Q: What does DFT (PBEsol) give for Rb2KNF6 (Fm-3m)?
A: The effective mass of electrons is 1.84 m_0.

Q: What does r²SCAN+rVV10 give for C2H12B2N2 (P21/c) (remark: doubtful)?
A: The effective mass of electrons is 1.26 m_0.

Q: What does DFT (PBEsol) give for rutile tin(IV) oxide (P42/mnm) (+3% biaxial strain in the (100) plane)?
A: The effective mass of electrons is 0.16 m_0.
Experimentally, unstrained SnO2 (P42/mnm) has an electron mass of 0.3 m_e (density-of-states).

Q: What does DFT (LDA) give for Na2SeS (P63mc) (+1.6% biaxial strain in the (10-10) plane)?
A: The effective mass of electrons is 0.29 m_0.

Q: What does DFT (PBEsol) give for rhombohedral lanthanum gallium oxide (R-3c) (+3.6% shear strain between [0001] and [1-100])?
A: The effective mass of electrons is 0.47 m_0.

Task: estimate the DFT (PBEsol) result for Cs2CaMgAg2S4 (C222).
Answer: effective mass of electrons 0.54 m_0

Q: What does LAK give for Pb7Se6Te (C2/m) (remark: doubtful)?
A: The effective mass of electrons is 0.18 m_0.

Task: estimate the DFT (r2SCAN) result for thortveitite-type magnesium diarsenate.
Answer: effective mass of electrons 0.42 m_0